Computed values

crystal  system  functional  remark  soft-mode frequency (E ∥ a) [1/cm]  soft-mode frequency ωs in the b direction [1/cm]  wavenumber of the soft transverse optical phonon polarised along c [1/cm]  fraction of the a-axis ionic permittivity due to the soft mode  relative contribution of the soft mode to the lattice dielectric constant along b  relative weight of the soft mode in the phonon part of the permittivity (E ∥ c)
rock-salt MgO with 2 Be for Mg in 16 formula units  one quasi-random cell, (001) film at -2% biaxial strain, space group P1, pseudocubic axes a ≤ b  PBEsol  the same calculation in r2SCAN+rVV10 missed its lab check; r2SCAN+rVV10 missed a lab check of how strain shifts anatase's soft mode  405  386  366  0.11  0.19  0.10
anatase cell of 8 TiO2 units with 4 of its titanium atoms replaced by cerium  one quasi-random cell, stress-free, space group P21, the ideal anatase cell's axes a ≤ b  r2SCAN+rVV10  this method missed its lab check; the anatase cell is probably only metastable; the anatase cell is partly reconstructed; functionals disagree on how polar it is  202  202  303  0.16  0.16  0.17
perovskite phase of NdGaO3  stress-free, space group Pnma, pseudocubic axes a ≤ b ≤ c  LDA  the same calculation in r2SCAN+rVV10 missed its lab check  185  180  180  0.26  0.11  0.11
(001)-oriented TiO2/SiO2 superlattice in the rutile structure  3 and 1 cation planes in turn, stress-free, space group Amm2, the ideal rutile cell's axes a ≤ b  r2SCAN+rVV10  this method missed its lab check; the cell is polar, so this may be a frozen ferroelectric's response; undoped rutile TiO2 comes out much too soft  180  180  150  0.34  0.34  0.58
TiO2 with a rutile-type crystal structure  (001) film strained 25% of the way to the lattice of RuO2, space group P42/mnm, the ideal rutile cell's axes a ≤ b  LDA  the same calculation in r2SCAN+rVV10 missed its lab check; r2SCAN+rVV10 missed a lab check of how strain shifts anatase's soft mode; undoped rutile TiO2 comes out much too soft  140  140  136  0.96  0.96  1
Ca2HfO4 (Ruddlesden-Popper)  (001) film at +2% biaxial strain, space group Pbca, the ideal Ruddlesden-Popper cell's axes a ≤ b  PBEsol  the same calculation in r2SCAN+rVV10 missed its lab check; r2SCAN+rVV10 missed a lab check of how strain shifts anatase's soft mode  198  198  175  0.11  0.11  0.22
anatase cell of 8 TiO2 units in which aluminum replaces 2 of the titanium atoms and 1 oxygen atom is missing  lowest arrangement found, (001) film at -2% biaxial strain, space group P1, the ideal anatase cell's axes a ≤ b  r2SCAN+rVV10  this method missed its lab check; the anatase cell is partly reconstructed; functionals give different forms of the anatase cell; r2SCAN+rVV10 missed a lab check of how strain shifts anatase's soft mode  289  76  359  0.10  0.09  0.15
anatase-type TiO2 doped with 1 Ti-site Pb and 2 O-site F per 8 formula units  lowest arrangement found, stress-free, space group P-42m, the ideal anatase cell's axes a ≤ b  LDA  the same calculation in r2SCAN+rVV10 missed its lab check  190  190  107  0.12  0.12  0.11
Sr-site-substituted SrTiO3 in the perovskite structure (3 Ba per 4 f.u.)  lowest arrangement found, (110) film at +2% biaxial strain, space group Pm, pseudocubic axes a ≤ b  PBEsol  the same calculation in r2SCAN+rVV10 missed its lab check; for one orientation of the dopants; the cell is polar, so this may be a frozen ferroelectric's response; r2SCAN+rVV10 missed a lab check of how strain shifts anatase's soft mode; omits the quantum motion that keeps real SrTiO3 non-polar  160  160  153  0.12  0.12  0.20
rutile TiO2  (111) film at +2% biaxial strain, space group C2/c, the ideal rutile cell's axes a ≤ b  LDA  the same calculation in r2SCAN+rVV10 missed its lab check; functionals give different space groups; r2SCAN+rVV10 missed a lab check of how strain shifts anatase's soft mode; undoped rutile TiO2 comes out much too soft  68  68  68  0.48  0.48  0.83
anatase-type TiO2 doped with 1 Ti-site Ba and 2 O-site F per 16 formula units  lowest arrangement found, stress-free, space group P-4m2, the ideal anatase cell's axes a ≤ b  PBEsol  the same calculation in r2SCAN+rVV10 missed its lab check  234  234  280  0.28  0.28  0.11
rutile-phase TiO2 containing 2 Y in place of Ti and 1 vacant O site per 8 formula units  lowest arrangement found, (101) film clamped to the lattice of SnO2, space group P1, the ideal rutile cell's axes  PBEsol  the same calculation in r2SCAN+rVV10 missed its lab check; r2SCAN+rVV10 missed a lab check of how strain shifts anatase's soft mode; undoped rutile TiO2 comes out much too soft  214  214  121  0.15  0.15  0.27
rutile-phase TiO2 with 1 beryllium substituted for titanium and 1 interstitial beryllium for every 16 formula units  lowest arrangement found, stress-free, space group C2/m, the ideal rutile cell's axes a ≤ b  r2SCAN+rVV10  this method missed its lab check; the rutile cell is partly reconstructed; the rutile cell can't hold a distortion that may lower it; undoped rutile TiO2 comes out much too soft  174  134  92  0.51  0.71  0.34
rutile-structured TiO2 with 1 aluminum substituted for titanium and 1 interstitially incorporated hydrogen per 8 formula units  lowest arrangement found, (001) film at -2% biaxial strain, space group P1, the ideal rutile cell's axes a ≤ b  PBEsol  the same calculation in r2SCAN+rVV10 missed its lab check; r2SCAN+rVV10 missed a lab check of how strain shifts anatase's soft mode; undoped rutile TiO2 comes out much too soft  37  37  98  0.42  0.45  0.26
perovskite BaZrO3  (001) film at -3% biaxial strain, space group I4/mcm, pseudocubic axes a ≤ b  r2SCAN+rVV10  this method missed its lab check; r2SCAN+rVV10 missed a lab check of how strain shifts anatase's soft mode  145  145  140  0.24  0.24  0.96
Ruddlesden-Popper Sr3Ti2O7 with 2 Hf for Ti in 2 formula units  lowest arrangement found, stress-free, space group Cc, the ideal Ruddlesden-Popper cell's axes a ≤ b  PBEsol  the same calculation in r2SCAN+rVV10 missed its lab check; the cell is polar, so this may be a frozen ferroelectric's response  157  157  210  0.15  0.15  0.17
perovskite SrTiO3 with 1 La for Sr and 1 Al for Ti in 4 formula units  lowest arrangement found, (110) film at 0% biaxial strain, space group P1, pseudocubic axes a ≤ b  r2SCAN+rVV10  this method missed its lab check; for one orientation of the dopants; the cell is polar, so this may be a frozen ferroelectric's response; its symmetry isn't settled; r2SCAN+rVV10 missed a lab check of how strain shifts anatase's soft mode; omits the quantum motion that keeps real SrTiO3 non-polar  89  26  174  0.16  0.31  0.47
TiO2 with a rutile-type crystal structure  (111) film strained 25% of the way to the lattice of RhO2, space group Cmmm, the ideal rutile cell's axes a ≤ b  LDA  the same calculation in r2SCAN+rVV10 missed its lab check; r2SCAN+rVV10 missed a lab check of how strain shifts anatase's soft mode; undoped rutile TiO2 comes out much too soft  111  111  88  0.65  0.65  0.26
perovskite BaTiO3 with 2 interstitial H and 1 Ba vacancy in 8 formula units  lowest arrangement found, stress-free, space group P1, pseudocubic axes a ≤ b ≤ c  LDA  the same calculation in r2SCAN+rVV10 missed its lab check; the cell is polar, so this may be a frozen ferroelectric's response  119  243  249  0.24  0.11  0.12
rutile-type TiO2 with 4 substitutional Al on the Ti sublattice and 2 vacancies on the O sublattice per 12-formula-unit cell  lowest arrangement found, stress-free, space group Pmma, the ideal rutile cell's axes a ≤ b  PBEsol  the same calculation in r2SCAN+rVV10 missed its lab check; undoped rutile TiO2 comes out much too soft  129  129  168  0.11  0.11  0.36
perovskite phase of SrTiO3  (001) film at 0% biaxial strain, space group P1, pseudocubic axes a ≤ b  LDA  the same calculation in r2SCAN+rVV10 missed its lab check; functionals disagree on how polar it is; the cell is polar, so this may be a frozen ferroelectric's response; its symmetry isn't settled; r2SCAN+rVV10 missed a lab check of how strain shifts anatase's soft mode; omits the quantum motion that keeps real SrTiO3 non-polar  25  25  25  0.50  0.65  0.23
anatase cell of 8 TiO2 units with 1 of its titanium atoms replaced by hafnium  (101) film at 0% biaxial strain, space group P-42m, the ideal anatase cell's axes  PBEsol  the same calculation in r2SCAN+rVV10 missed its lab check; r2SCAN+rVV10 missed a lab check of how strain shifts anatase's soft mode  88  88  294  0.36  0.33  0.42
Ti-site-substituted SrTiO3 in the perovskite structure (4 Zr per 8 f.u.)  one quasi-random cell, stress-free, space group Cc, pseudocubic axes a ≤ b ≤ c  PBEsol  the same calculation in r2SCAN+rVV10 missed its lab check; the cell is polar, so this may be a frozen ferroelectric's response; omits the quantum motion that keeps real SrTiO3 non-polar  68  68  68  0.23  0.24  0.24
(001)-oriented TiO2/GeO2 superlattice in the rutile structure  3 and 3 cation planes in turn, stress-free, space group Amm2, the ideal rutile cell's axes a ≤ b  PBEsol  the same calculation in r2SCAN+rVV10 missed its lab check; the cell is polar, so this may be a frozen ferroelectric's response; undoped rutile TiO2 comes out much too soft  112  112  371  0.32  0.32  0.81
TiO2 (anatase, 16 f.u.) with La on 1 of the Ti sites and 1 H in interstitial positions  lowest arrangement found, stress-free, space group Pm, the ideal anatase cell's axes a ≤ b  r2SCAN+rVV10  this method missed its lab check  258  246  321  0.19  0.30  0.13
perovskite LaAlO3  (111) film at 0% biaxial strain, space group C2/c, pseudocubic axes a ≤ b ≤ c  PBEsol  the same calculation in r2SCAN+rVV10 missed its lab check; r2SCAN+rVV10 missed a lab check of how strain shifts anatase's soft mode  174  165  165  0.78  0.45  0.44
rutile-phase TiO2 containing 2 Al in place of Ti and 1 vacant O site per 8 formula units  lowest arrangement found, (101) film clamped to the lattice of MoO2, space group P1, the ideal rutile cell's axes  r2SCAN+rVV10  this method missed its lab check; the cell is polar, so this may be a frozen ferroelectric's response; r2SCAN+rVV10 missed a lab check of how strain shifts anatase's soft mode; undoped rutile TiO2 comes out much too soft  96  96  96  0.18  0.21  0.12
rutile-phase TiO2 containing 2 La in place of Ti and 1 vacant O site per 8 formula units  lowest arrangement found, (001) film at +2% biaxial strain, space group P1, the ideal rutile cell's axes a ≤ b  PBEsol  the same calculation in r2SCAN+rVV10 missed its lab check; the rutile cell is partly reconstructed; the cell is polar, so this may be a frozen ferroelectric's response; r2SCAN+rVV10 missed a lab check of how strain shifts anatase's soft mode; undoped rutile TiO2 comes out much too soft  172  196  196  0.10  0.10  0.11
Sr2TiO4 (Ruddlesden-Popper)  (001) film at +1% biaxial strain, space group I4/mmm, the ideal Ruddlesden-Popper cell's axes a ≤ b  r2SCAN+rVV10  this method missed its lab check; r2SCAN+rVV10 missed a lab check of how strain shifts anatase's soft mode  110  110  221  0.92  0.92  0.29
perovskite SrHfO3 with 1 Sc and 1 Nb both substituting for Hf per 8 formula units  lowest arrangement found, stress-free, space group P-1, pseudocubic axes a ≤ b ≤ c  PBEsol  the same calculation in r2SCAN+rVV10 missed its lab check  120  100  179  0.12  0.11  0.10
rutile-structured TiO2 with Ti-site Ge substitution (1 in 8 f.u.)  (001) film at -2% biaxial strain, space group C2/m, the ideal rutile cell's axes a ≤ b  r2SCAN+rVV10  this method missed its lab check; r2SCAN+rVV10 missed a lab check of how strain shifts anatase's soft mode; undoped rutile TiO2 comes out much too soft  90  90  113  0.10  0.10  0.29
anatase GeO2  stress-free, space group I41/amd, the ideal anatase cell's axes a ≤ b  LDA  the same calculation in r2SCAN+rVV10 missed its lab check  312  312  516  0.68  0.68  1